Calculated properties

substitutional nitrogen impurity (N_O) in amorphous In-Ga-Zn-O of composition In:Ga:Zn = 10:1:1, on O site, pre-defect bond distances to Ga/In/In = 1.87/2.19/2.31 Å by DD-PBE0 (remark: a learned potential made the glass; not checked against measurements, and a related check on crystals missed; one site in one model) → transition level (1+/1-) below E<sub>c</sub> 0.68 eV, transition level (1+/1-) above E<sub>v</sub> 2.09 eV
bare Ru(0001) slab, reaction MoCl5 → MoCl4* + Cl* at a full inhibitor layer of acetylacetone (enol) (bound by Hacac → C5H7O2* + ½ H2; 2.5 per nm²), lateral cell area 1.57 nm², under 10 Pa of gas by transition-state theory on optB88-vdW//r²SCAN+rVV10 (remark: not checked against measurements; from a constrained structure, not a true saddle; its electronic state is in doubt; the adsorbed precursor is ionized, so this holds only at about one per cell; the inhibitors move aside, over an unknown barrier; the rate leaves out the wait in a deeper state, so may be far too fast; the top may be a constrained point on the way into the layer; with estimated vibrations) → E<sub>a</sub>(from adsorbed state, 400 °C) in the Arrhenius rate law 0.78 eV, log10 of the first-order rate constant for reaction of the adsorbed species, in s⁻¹, at 400 °C 6.6